Simulation summary

- Si(100)-(2×1) with one NH2 and one H per dimer, all NH2 on the same side of the dimer row, reaction N-H* + InMe3 → N-InMe2* + CH4 (first ligand exchange), 1.18 nm² supercell: transition-state theory on ωB97M-V//r2SCAN+rVV10 (remark: r2SCAN+rVV10 missed its lab check on barriers) log10 of the rate constant of crossing the barrier in s⁻¹ (from the adsorbed state, 100 °C) -2.2, log10 of the rate constant of crossing the barrier in s⁻¹ (from the adsorbed state, 200 °C) 0.9, log10 of the rate constant of crossing the barrier in s⁻¹ (from the adsorbed state, 300 °C) 3.0, log10 of the rate constant of crossing the barrier in s⁻¹ (from the adsorbed state, 400 °C) 4.4
- α-cristobalite SiO2(101) with 4.9 single silanols per nm², reaction O-H* + SiH2(NHtBu)2 → O-SiH(NHtBu)2* + H2 (first ligand exchange), 1.63 nm² cell: transition-state theory on r2SCAN+rVV10 (remark: this method missed its lab check on barriers) log10 of the rate constant of crossing the barrier in s⁻¹ (from the adsorbed state, 100 °C) -6.6, log10 of the rate constant of crossing the barrier in s⁻¹ (from the adsorbed state, 200 °C) -2.5, log10 of the rate constant of crossing the barrier in s⁻¹ (from the adsorbed state, 300 °C) 0.1, log10 of the rate constant of crossing the barrier in s⁻¹ (from the adsorbed state, 400 °C) 2.0
- otherwise adsorbate-free Si(001)-(2×1), reaction H* + H* → H2(g) (recombinative desorption) at neighbouring atoms of two dimers in one row (Si-H and Ge-H), 2.36 nm² supercell: transition-state theory on HSE06-D3(BJ)//r2SCAN+rVV10 (remark: r2SCAN+rVV10 missed its lab check on barriers; the reference surface relaxed to a lower form) log10 of the rate constant of crossing the barrier in s⁻¹ (400 °C) -0.6, log10 of the rate constant of crossing the barrier in s⁻¹ (600 °C) 2.7, log10 of the rate constant of crossing the barrier in s⁻¹ (800 °C) 4.7, log10 of the rate constant of crossing the barrier in s⁻¹ (1000 °C) 6.1